## MgAl3As3Te in Pmc21
r2SCAN meta-GGA results
net magnetization: 0.00 μ_B/atom

## CsMgO4Ta in I-4
r2SCAN meta-GGA results
net magnetization: 0.00 μ_B/atom

## MoN4Zn3 in P63mc
HSE06 hybrid DFT results
net magnetization: 0.00 μ_B/atom

## Al2InN3 in Cc
r2SCAN meta-GGA results
net magnetization: 0.00 μ_B/atom

## Mg4Ni3O9Zn2 in Fm-3m
HSE06 hybrid DFT results
remark: the magnetic order is undecided
net magnetization: 0.04 μ_B/atom

## As2Ga4O9 in Pbam
r2SCAN+rVV10 results
net magnetization: 0.00 μ_B/atom

## FeN4V3 in Cm
r2SCAN meta-GGA results
net magnetization: 0.00 μ_B/atom

## Aurivillius-phase strontium bismuth tantalate in Cmc21
r2SCAN meta-GGA results
net magnetization: 0.00 μ_B/atom

## Hf4AgHg in P4/mmm
r2SCAN+rVV10 results
net magnetization: 0.00 μ_B/atom

## Mo3N2 in P63/mcm
r2SCAN meta-GGA results
net magnetization: 0.00 μ_B/atom

## orthorhombic copper niobate
r2SCAN meta-GGA results
net magnetization: 0.00 μ_B/atom

## GaLuO3 in R-3
r2SCAN meta-GGA results
net magnetization: 0.00 μ_B/atom

## AgCuKS4Sb in I-4
HSE06+D3 results
net magnetization: 0.00 μ_B/atom

## AgCd2GaO4 in I-42m
r2SCAN meta-GGA results
net magnetization: 0.00 μ_B/atom

## CsSc2Te2Zr in P4/mmm
r2SCAN meta-GGA results
net magnetization: 0.00 μ_B/atom

## InHf3S6 in P-31m
r2SCAN meta-GGA results
net magnetization: 0.00 μ_B/atom